Simulation summary

We ran r²SCAN on AuBiCeO₆Sr (space group No. 10) and found that its formation energy is -2.1 eV per atom.
When Sr5PtC2S2 (space group Cm) is calculated with r²SCAN, the formation energy is -1.2 eV per atom.
When Bi3SbTe6 (space group P21/m) is calculated with r2SCAN+rVV10, the formation energy is -0.2 eV per atom.
We ran r²SCAN on MnSnZr (space group No. 62) and found that its formation energy is -0.4 eV per atom.
Experimentally, GeO2 (phase not stated) has a formation enthalpy of -551 kJ/mol, or -1.9 eV/atom (298 K). When GeO₂ (space group No. 14) is calculated with HSE06, the formation energy is -1.7 eV per atom.
We ran r2SCAN+rVV10 on PNSe (space group Pca21) (no spin) and found that its formation energy is -0.1 eV per atom.
We ran r²SCAN on In₃MnTi₄ (space group No. 123) and found that its formation energy is -0.2 eV per atom.
We ran r²SCAN on C₂Hf₂MgTa₂ (space group No. 164) and found that its formation energy is -0.6 eV per atom.